Simulation summary

(100)-oriented ordered TiSi1.5Ge0.5 surface [C2, monoclinic], 4.2 Å thin film by optB88-vdW (remark: doubtful: it includes the strain energy of another functional's geometry) -> specific surface energy 1.48 J m⁻²
HfZrS3Se [P3m1], neutral S vacancy (site 2 of 3), 24-atom cell by r2SCAN+D3(BJ) (remark: doubtful: the moment doesn't fit the electron count, so bands are partly filled on this k-mesh) -> calculated widest gap in the density of states around E_F 0.209 eV, calculated electronic gap between occupied and empty levels 0.000 eV
(0001)-oriented GaAlO3 surface [R-3, rhombohedral], 8.9 Å thin film by GGA-PBE -> conduction band minimum below the vacuum level 2.99 eV
(11-20)-oriented hexagonal GaP surface, 7.8 Å thin film by revPBE -> specific surface energy 0.54 J m⁻² [lab value: GaP (F-43m): surface energy = 0.94 J/m² ((110) face, fracture energy, fracture experiments)]
MgSiO3, slab model of the (001) surface, thickness ~7 Å, Se replacing the outermost O atoms by vdW-DF-C09 -> E_vac − E_VBM 4.98 eV
Pt2GeSi, (001) film, about 7 Å thick (on the ordered crystal's own axes), with Sn for the outermost Ge by AM05 -> average DOS within approximately ±0.2 eV of the Fermi level 0.357 states/eV per atom
(11-20)-oriented AgCuAl2O4 surface [P-6m2, hexagonal], 4.4 Å thin film by SevenNet-l3i5 (machine-learned potential) -> specific surface energy 1.23 J m⁻²
ordered Cd0.2Zn0.8Se [Cm, monoclinic] by PBEsol+D3(BJ) -> directional harmonic mean hole mass ⟨1/m_h*⟩⁻¹ 0.282 m_e